DFT results

crystal; space group; method; V/N [Å³ per atom]
Ba3Mg2ZnB3O9F3; No. 146; PBE+D3; 14.1
ordered Al0.5Ga0.5As; No. 8; GFN1-xTB (tight binding); 22.8